First-principles data

| Compound | Space group | Case | Functional | Surface energy [J/m2] |
|---|---|---|---|---|
| Na2Ge2Se5(100) surface | Cmcm | - | r2SCAN+rVV10 | 0.27 |
| CoOs3Si4(110) surface | Im-3m | - | r²SCAN | 1.40 |
| A15 Zr3Au(221) surface | - | - | r²SCAN | 1.90 |
| Os2TaSi(110) surface | Fm-3m | - | r²SCAN | 1.22 |
| ZnAl31As31Po(11-20) surface | R3m | - | r²SCAN | 0.80 |
| Rh5Bi8(10-1) surface | P-1 | - | r2SCAN+rVV10 | 0.71 |
| ScAg3Hg2(101) surface | P21/m | - | r²SCAN | 0.91 |
| Ta6C5 | Cmmm | (001) surface | r²SCAN | 1.86 |